Calculated properties

* clean Cu(100), ordered monolayer of the alkyne C14H26 (R-C≡CH → RCC* + ½ H2, R = dodecyl), areal density 3.94 nm⁻², 1-molecule supercell: optB88-vdW on rev-vdW-DF2 geometries (remark: not checked against measurements; noisy by about 0.05 eV) substrate workfunction (WF) before SAM deposition 4.87 eV
* bare Mo(110), ordered monolayer of the thiol C12H10S (R-SH → RS* + ½ H2, R = biphenyl-4-yl), 3.58 molecules per nm², 1 per cell: optB88-vdW on rev-vdW-DF2 geometries (remark: not checked against measurements; noisy by about 0.05 eV) substrate workfunction (WF) before SAM deposition 4.85 eV